Computed values

Task: estimate the transition-state theory on r2SCAN+rVV10 (no better than guessing on published processes) result for the initial uptake of bis(ethylcyclopentadienyl)ruthenium after the inhibitor pivalic acid (100 Pa; a full layer wherever it stays) on bare Cu(111) against SiOCH (modelled by methylated amorphous SiO2 with 2.8 Si-CH3 and 1.4 OH per nm²) (precursor supplied at 10 Pa) (remark: this method missed its lab check on sticking probabilities; first steps on ideal surfaces, not a film's selectivity; one patch of a glass that a learned potential made; the slab may have a lower form; this approach missed its lab check on selectivity; uptake on Cu(111) is rough; uptake on SiOCH may be too high).
Answer: log10 uptake rate on Cu(111) minus log10 uptake rate on SiOCH at 250 °C 0.8 and log10 uptake rate on Cu(111) minus log10 uptake rate on SiOCH at 350 °C 3.9